First-principles data

PZT 40/60 (Pmm2, #25) / G0W0 from r2SCAN (with r2SCAN's spin-orbit coupling added) / calculated G0W0+SOC direct band gap: 3.81 eV / calculated energy difference between the lowest direct and fundamental quasiparticle gaps (G₀W₀ including spin–orbit coupling): 0.06 eV
Sc4BiS2 (Cmcm, #63) / r2SCAN+rVV10 / theoretical density: 5.21 g/cm3 / formation energy with respect to competing phases: 10 meV atom⁻¹ / atomisation energy per atom: 5.17 eV/atom / DOS at EF: 0.37 per eV per atom
Hf3Se2 (0001) surface (P6_3/mmc, #194), slab: large / RPBE / adsorption energy of atomic hydrogen at the GGA-RPBE level: -1.00 eV / adsorption energy of atomic sulfur at the GGA-RPBE level: -2.67 eV / RPBE adsorption energy difference E_ads(H) − E_ads(S): 1.67 eV
K2BaTa2O7 (I4/mmm), (001) surface / band alignment in G0W0 (on r2SCAN's bands) / E_vac − E_VBM (G0W0, lowest-energy surface): 5.42 eV / depth of the G0W0 conduction band minimum below the vacuum level at the most stable surface: 1.34 eV
Sc3AlSi2 (Cmcm, #63) / r2SCAN / theoretical density: 3.17 g/cm3 / formation energy with respect to competing phases: 31 meV atom⁻¹ / atomisation energy per atom: 4.90 eV/atom / DOS at EF: 0.55 per eV per atom
manganese(II) orthovanadate (110) surface (Cmce, #64) / the study of adsorption in HSE06+D4 (starting from r2SCAN's structures) / E_ads(H) from HSE06+D4: -0.41 eV
ErAsSe (Pnma, #62), neutral vacant Se site (VSe), Se-rich / r2SCAN / E_form: 3.32 eV
TbNiZn (P-62m), (11-21) surface, no spin / r2SCAN / specific surface energy: 1.26 J/m2
InAsTe3 (P2_1/c, #14) / r2SCAN / formation enthalpy: -0.10 eV/atom
K2Sc2Bi2S (I4/mmm, #139) / HSE06 / calculated band gap: 0.00 eV
YCo3Si2 (P6/mmm, #191), spin polarisation off / r2SCAN / theoretical density: 6.67 g/cm3 / atomisation energy per atom: 5.19 eV/atom / DOS at EF: 0.40 per eV per atom
orthorhombic CaVO3 (Pnma, #62) / r2SCAN / theoretical density: 4.33 g/cm3 / formation energy with respect to competing phases: -15 meV atom⁻¹ / atomisation energy per atom: 6.08 eV/atom / DOS at EF: 0.31 per eV per atom; vs experimental value: density 4.291 g/cm³ (perovskite type, X-ray cell volume)
Hf2Mn3Ir (21-30) surface (P6_3/mmc, #194) / r2SCAN / specific surface energy: 2.23 J/m2
TmNi3As2 (C2/m, #12) / r2SCAN+rVV10 / atomic volume: 14.2 Å³ per atom
ZrP2O6F2 (P-3m1, #164) / r2SCAN / atomic volume: 14.3 Å³ per atom
ZnInAlTe4 (I-4) / the study of doping limits (r2SCAN, against HSE06's band edges) / n-type Fermi-level pinning position below the conduction band edge: 0.36 eV / p-type pinning level E_pin − E_VBM: 0.61 eV / larger of the n-type and p-type doping limits: 0.61 eV
BaPdGe3 (I4mm, #107) / r2SCAN+rVV10 / theoretical density: 7.14 g/cm3 / formation energy with respect to competing phases: -52 meV atom⁻¹ / atomisation energy per atom: 4.38 eV/atom / DOS at EF: 0.34 per eV per atom
MgIn2GeN4 (Pmn2_1, #31) / r2SCAN+rVV10 / theoretical density: 5.89 g/cm3 / formation energy with respect to competing phases: 12 meV atom⁻¹ / atomisation energy per atom: 4.25 eV/atom
face-centered cubic elemental rhodium / r2SCAN / total magnetic moment per atom: 0.00 μ_B/atom
Rb2NaScBr6 (Fm-3m, #225) / r2SCAN+rVV10 / theoretical density: 3.71 g/cm3 / formation energy with respect to competing phases: 11 meV atom⁻¹ / atomisation energy per atom: 3.56 eV/atom
CaCu6In6 (010) surface (Immm, #71) / RPBE (remark: relaxed again to a volume 8% larger than its try's) / energy of adsorption of COOH (GGA-RPBE): -0.53 eV / energy of adsorption of HCOO (GGA-RPBE): -2.41 eV / DFT-RPBE adsorption energy of COOH relative to that of HCOO: 1.881 eV
LaNiSi (I4_1md, #109), spin polarisation off / r2SCAN / theoretical density: 6.12 g/cm3 / atomisation energy per atom: 5.15 eV/atom / DOS at EF: 0.799 per eV per atom
Cr23C6-type Co20Al3B6 / r2SCAN / incompressibility: 219 GPa
Zr3S4 (Cmmm) / r2SCAN / shear modulus G: 52 GPa / Young's modulus: 133 GPa
spinel CuCr2Se4 (100) surface, slab: large / learned potential, on a structure that it relaxed and DFT didn't / chlorine adsorption energy predicted by a machine-learning interatomic potential on a structure optimised by the potential rather than by DFT: 0.03 eV
Y3Si6N11 (P4bm), interstitial Zn / r2SCAN, against HSE06's band edges / position of the defect's donor level below E_CBM: 1.63 eV / deepest defect level measured from the nearest band edge: 1.63 eV
Sn3SbTe2 (Pnma, #62) / r2SCAN+rVV10 / shear modulus G: 25 GPa / Young's modulus: 63 GPa
BaLaMgRuO6 (I-4, #82) / r2SCAN / theoretical density: 6.53 g/cm3 / formation energy with respect to competing phases: 14 meV atom⁻¹ / atomisation energy per atom: 5.76 eV/atom
AgRhTe4 (P2/m, #10) / r2SCAN+rVV10 / formation enthalpy: -0.24 eV/atom
AgCdGaTe3 (I-42d, #122) / r2SCAN+rVV10 / atomic volume: 31.6 Å³ per atom
Sc24Al40O95S (P1, #1) / DD-RSH-CAM / calculated band gap: 6.37 eV
MgIn2Te4 (I-4) / r2SCAN (remark: no self-trapped carrier was found) / stabilization energy due to electron self-trapping: 0.00 eV / EST (electron localised on a metal or metalloid): 0.00 eV